When a nanosheet of Sn2GeMgO4 (uniaxial Δa/a0 = +1.6%, with a the shortest lattice vector) is calculated with r2SCAN+rVV10 (remark: doubtful), the ionization energy is 4.8 eV.